With PBEsol, we obtain for NaSc27Sb6N24 (P31m) (face: (2 -1 8)) an area fraction of {2−18} facets in the Wulff shape of 35 %.